DFT results

bare amorphous HfO2, reaction [C6H5N]H* + Hf(NMe2)4 → [C6H5N]Hf(NMe2)3* + HNMe2 (Hf(NMe2)4 = tetrakis(dimethylamido)hafnium) at a full inhibitor layer of aniline (bound by aniline → C6H6N* + H*; 1.7 per nm²), less one molecule per cell,, 1.19 nm² cell, gas at 10 Pa / transition-state theory on ωB97M-V//r2SCAN+rVV10 (remark: not checked against measurements; one patch of a glass that a learned potential made; the reference layer relaxed to a lower form; with estimated vibrations) / log10 of the rate constant from the adsorbed state in s⁻¹ at 250 °C -0.3
amorphous SiO2 with 4.1 OH/nm², reaction [C4H10O3P]* + Mo(PhEt)2 → [C4H10O3P]Mo(PhEt)* + PhEt (Mo(PhEt)2 = bis(ethylbenzene)molybdenum) at a full inhibitor layer of butylphosphonic acid (bound by BuPO3H2 + OH* → PC4H10O3* + H2O; 3.4 per nm²), less one molecule per cell,, 1.45 nm² periodic slab, gas held at 10 Pa / transition-state theory on optB88-vdW//r2SCAN+rVV10 (remark: not checked against measurements; no saddle was found; one patch of a glass that a learned potential made; the products lie above the transition state; the slab has a lower form; with estimated vibrations) / decadic logarithm of the reaction probability per incident molecule at 250 °C -21.5
bare TiN(100) surface, bis(ethylcyclopentadienyl)ruthenium adsorbed on a full inhibitor layer of methanesulfonic acid (bound by MeSO3H → CH3SO3* + ½ H2; 5.6 per nm²), surface cell area 1.78 nm² / optB88-vdW//r2SCAN+rVV10 (remark: not checked against measurements) / adsorption energy for molecular (undissociated) adsorption, negative if favourable -0.86 eV
bare W(110) surface, bis(diethylamino)silane adsorbed on a full inhibitor layer of butanethiol (bound by BuSH → C4H9S* + ½ H2; 6.1 per nm²), 1.48 nm² periodic slab, gas held at 10 Pa / transition-state theory on r2SCAN+rVV10 (remark: not checked against measurements; with estimated vibrations) / log10 of the equilibrium fractional coverage by the intact molecule at 250 °C, ignoring reactions -11.2
bare Ru(0001) surface, reaction Hf(NMe2)4 → C8H23HfN4* + H* (by C-H scission; Hf(NMe2)4 = tetrakis(dimethylamido)hafnium) at a full inhibitor layer of butyltrihydroxysilane (bound by Si(nBu)(OH)3 → SiC4H11O3* + ½ H2; 5.1 per nm²), 1.57 nm² periodic slab, gas held at 10 Pa / transition-state theory on optB88-vdW//r2SCAN+rVV10 (remark: not checked against measurements; from a constrained structure, not a true saddle; with estimated vibrations) / log10 of the rate constant from the adsorbed state in s⁻¹ at 250 °C -59.1
bare Cu(111), triisobutylaluminium adsorbed, 1.48 nm² cell / RPBE//r2SCAN+rVV10 (remark: not checked against measurements) / adsorption energy for molecular (undissociated) adsorption, negative if favourable 1.04 eV